First-principles data

Ir on Hf's site in monoclinic HfO2 (P21/c) (charge -2, spin 1/2, about C1 symmetry, nucleus: Hf with 7 O at 2.05 to 2.27 Å and 1 Ir at 2.85 Å, 2.85 Å from the atom with the most spin) was studied in r²SCAN on HSE06 geometries (remark: hardly checked against measurements for such a metal; this charge is never the stable one; the isotropic part lacks core polarization), where its isotropic component of the ¹⁷⁷Hf hyperfine tensor equals -4.68 MHz and its ¹⁷⁷Hf dipolar HFC A_dip (A∥ = A_iso + 2A_dip) equals -0.36 MHz.
The (Ga_Hf–La_Hf) defect complex in HfZrO4 (HZO) (Pc) (polar orthorhombic phase, Hf and Zr in alternate (001) planes, charge -1, spin 1/2, about C1 symmetry, nucleus: Hf with 7 O at 2.07 to 2.19 Å, 2.13 Å from the atom with the most spin) was studied in r²SCAN on HSE06 geometries (remark: this charge is never the stable one; the isotropic part lacks core polarization), where its isotropic component of the ¹⁷⁷Hf hyperfine tensor equals -12.3 MHz and its ¹⁷⁷Hf dipolar HFC A_dip (A∥ = A_iso + 2A_dip) equals -0.37 MHz.